First-principles data

r²SCAN run on MnV₂O₄ (Fd3̄m, #227) finished: density = 4.85 g/cm³, cohesive energy = 5.89 eV/atom; vs experiment: density = 4.76 g/cm³ (cubic spinel, pycnometry)
r²SCAN run on C15 YFe₂ finished: volume = 16.6 Å³/atom
PBE run on Sr₅I₂O₁₂ (P1, #1) finished: volume = 15.9 Å³/atom
r²SCAN+U run on CuVF₇ (P2₁/m, #11) finished: net magnetic moment = 0.00 μB/atom
r²SCAN run on CsFeO₃ (Pbcm, #57) finished: density = 4.14 g/cm³, energy above competing phases = 81 meV/atom, cohesive energy = 4.20 eV/atom
r²SCAN, by a search for non-collinear orders run on CdMn₃S₄ (I4̄2m, #121) finished: net moment with spins free to turn = 0.36 μB per formula unit
r²SCAN+D4 run on Li₂AlNbO₅ (P4/nmm, #129) finished: density = 3.64 g/cm³, energy above competing phases = 50 meV/atom
derived from the RPA on formation and cohesion (on PBEsol's orbitals) run on LiMgGa₂ (I4/mmm, #139) finished: formation energy per Li atom by the RPA = -0.91 eV